Calculated properties

gaseous BMe2(CH2tBu)⁺ (doublet, cation of: dimethyl(neopentyl)borane) was studied in ωB97X-D3(BJ), where its net Hirshfeld charge on the B atom equals 0.30 e, its net charge on each methyl ligand from Hirshfeld population analysis equals 0.09 e, its Hirshfeld charge on the neopentyl ligand equals 0.52 e, its Hirshfeld N_α − N_β for the B atom equals 0.19, its Hirshfeld spin population on each methyl ligand equals 0.08 and its Hirshfeld spin population on the neopentyl ligand equals 0.64.
Within ωB97X-D3(BJ), gaseous BCl3(NH3)⁺ (doublet, cation of: amminetrichloroboron) is found to have a net Hirshfeld charge on the B atom of 0.14 e, a lowest Hirshfeld partial charge on any Cl atom of -0.02 e, a most positive chlorine Hirshfeld atomic charge of 0.17 e, a Hirshfeld fragment charge of the coordinated ammonia molecule of 0.55 e, a Hirshfeld N_α − N_β for the B atom of 0.02 and a minimum Hirshfeld spin population on any Cl atom of 0.00.
Within ωB97X-D3(BJ), gaseous B(vinyl)Cl2⁻ (doublet, anion of: dichloro(vinyl)borane) is found to have a net Hirshfeld charge on the B atom of -0.01 e, a Hirshfeld partial charge on the CH=CH2 group of -0.51 e, a lowest Hirshfeld partial charge on any Cl atom of -0.25 e, a most positive chlorine Hirshfeld atomic charge of -0.23 e, a Hirshfeld N_α − N_β for the B atom of 0.33 and a vinyl Hirshfeld spin population of 0.54.
gaseous B(vinyl)2⁻ (triplet, anion of: divinylboron) was studied in ωB97X-D3(BJ), where its net Hirshfeld charge on the B atom equals 0.01 e, its Hirshfeld charge on each vinyl ligand equals -0.51 e, its Hirshfeld N_α − N_β for the B atom equals 0.62 and its Hirshfeld spin population on each vinyl ligand equals 0.69.
Within ωB97X-D3(BJ), gaseous BH3(OMe2)⁻ (doublet, in loosely held pieces, anion of: (dimethyl ether)trihydridoboron) (remark: the ion is at best metastable) is found to have a net Hirshfeld charge on the B atom of -0.44 e and a Hirshfeld N_α − N_β for the B atom of 0.77.
gaseous BFBr2⁺ (doublet, cation of: dibromofluoroborane) was studied in ωB97X-D3(BJ), where its net Hirshfeld charge on the B atom equals 0.32 e, its net Hirshfeld charge on the F atom equals -0.04 e, its Hirshfeld (stockholder) charge of each Br atom equals 0.36 e, its Hirshfeld N_α − N_β for the B atom equals 0.01, its Hirshfeld N_α − N_β for the F atom equals 0.00 and its Hirshfeld spin population ρ_spin of each Br equals 0.49.
gaseous B(OEt)3 (name: triethoxyborane (TEB)) was studied in ωB97X-D3(BJ), where its net Hirshfeld charge on the B atom equals 0.29 e and its Hirshfeld charge on each ethoxo ligand equals -0.10 e.
gaseous B(SiCl3)Cl2⁻ (doublet, anion of: dichloro(trichlorosilyl)borane) was studied in ωB97X-D3(BJ), where its net Hirshfeld charge on the B atom equals -0.16 e, its Hirshfeld charge on the trichlorosilyl ligand equals -0.42 e, its net Hirshfeld charge on each monatomic Cl ligand of the central B equals -0.21 e, its Hirshfeld N_α − N_β for the B atom equals 0.48, its Hirshfeld spin population on the trichlorosilyl ligand equals 0.30 and its Hirshfeld ρ_s per terminal Cl at the central B equals 0.11.
gaseous BOCl2⁻ (singlet, anion of: dichlorooxoboron) was studied in ωB97X-D3(BJ), where its net Hirshfeld charge on the B atom equals 0.10 e, its net Hirshfeld charge on the O atom equals -0.55 e and its Hirshfeld (stockholder) charge of each Cl atom equals -0.28 e.
gaseous B(OMe)3 (name: trimethoxyborane) was studied in ωB97X-D3(BJ), where its net Hirshfeld charge on the B atom equals 0.30 e and its q_Hirshfeld per OCH₃ ligand equals -0.10 e.
Within ωB97X-D3(BJ), gaseous BCl (name: boron monochloride) is found to have a net Hirshfeld charge on the B atom of 0.00 e and a net Hirshfeld charge on the Cl atom of 0.00 e.
Within ωB97X-D3(BJ), gaseous BH2(CO) (name: carbonyldihydridoboron) is found to have a net Hirshfeld charge on the B atom of 0.04 e, a Hirshfeld (stockholder) charge of each H atom of -0.04 e, a sum of Hirshfeld atomic charges over the CO ligand of 0.03 e, a Hirshfeld N_α − N_β for the B atom of 0.42, a Hirshfeld spin population ρ_spin of each H of 0.02 and an unpaired spin population on the carbon monoxide ligand from Hirshfeld analysis of 0.54.
Within ωB97X-D3(BJ), gaseous B(OiPr)3 (name: triisopropoxyborane) is found to have a net Hirshfeld charge on the B atom of 0.28 e and a Hirshfeld charge on each isopropoxo ligand of -0.09 e.
Within ωB97X-D3(BJ), gaseous BH(NHMe)2⁺ (doublet, cation of: bis(methylamino)borane) is found to have a net Hirshfeld charge on the B atom of 0.22 e, a Hirshfeld atomic charge of the terminal H on the B centre of -0.02 e, a Hirshfeld charge on each methylamido ligand of 0.40 e, a Hirshfeld N_α − N_β for the B atom of -0.04, a Hirshfeld spin on the terminal H bound directly to the central B of -0.01 and a Hirshfeld spin population on each methylamido ligand of 0.52.
gaseous B(OH)2⁺ (singlet, cation of: dihydroxoboron) was studied in ωB97X-D3(BJ), where its net Hirshfeld charge on the B atom equals 0.67 e and its partial charge per OH ligand by Hirshfeld partitioning equals 0.17 e.
gaseous BH2(NMe3)⁺ (singlet, cation of: dihydrido(trimethylamine)boron) was studied in ωB97X-D3(BJ), where its net Hirshfeld charge on the B atom equals 0.29 e, its net Hirshfeld charge on each monatomic H ligand of the central B equals -0.02 e and its Hirshfeld charge on the trimethylamine ligand equals 0.75 e.
Within ωB97X-D3(BJ), gaseous BMe2(OH2)⁻ (singlet, in loosely held pieces, anion of: aquadimethylboron) is found to have a net Hirshfeld charge on the B atom of -0.17 e.
Within ωB97X-D3(BJ), gaseous BF3(NCMe)⁻ (doublet, anion of: (acetonitrile)trifluoroboron) is found to have a net Hirshfeld charge on the B atom of 0.20 e, a Hirshfeld (stockholder) charge of each F atom of -0.28 e, a Hirshfeld charge on the acetonitrile ligand of -0.38 e, a Hirshfeld N_α − N_β for the B atom of 0.05, a Hirshfeld spin population ρ_spin of each F of 0.00 and a Hirshfeld spin population on the acetonitrile ligand of 0.94.
Within ωB97X-D3(BJ), gaseous BCl(NMe2)2 (name: chlorobis(dimethylamino)borane) is found to have a net Hirshfeld charge on the B atom of 0.18 e, a net Hirshfeld charge on the Cl atom of -0.13 e and a Hirshfeld charge per dimethylamido ligand of -0.03 e.
Within ωB97X-D3(BJ), gaseous BH(OiPr) (name: hydrido(isopropoxo)boron) is found to have a net Hirshfeld charge on the B atom of 0.08 e, a Hirshfeld atomic charge of the terminal H on the B centre of -0.05 e, a Hirshfeld partial charge of the isopropoxo ligand of -0.03 e, a Hirshfeld N_α − N_β for the B atom of 0.77, a Hirshfeld spin on the terminal H bound directly to the central B of 0.09 and a Hirshfeld fragment spin of the propan-2-olato ligand of 0.14.
gaseous BBr2⁺ (singlet, cation of: boron dibromide) was studied in ωB97X-D3(BJ), where its net Hirshfeld charge on the B atom equals 0.32 e and its Hirshfeld (stockholder) charge of each Br atom equals 0.34 e.
gaseous BI⁻ (doublet, anion of: boron monoiodide) was studied in ωB97X-D3(BJ), where its net Hirshfeld charge on the B atom equals -0.53 e, its net Hirshfeld charge on the I atom equals -0.47 e, its Hirshfeld N_α − N_β for the B atom equals 0.87 and its Hirshfeld N_α − N_β for the I atom equals 0.13.
Within ωB97X-D3(BJ), gaseous BHEt2 (name: diethylborane) is found to have a net Hirshfeld charge on the B atom of 0.18 e, a Hirshfeld atomic charge of the terminal H on the B centre of -0.07 e and a net Hirshfeld charge on each C2H5 ligand of -0.05 e.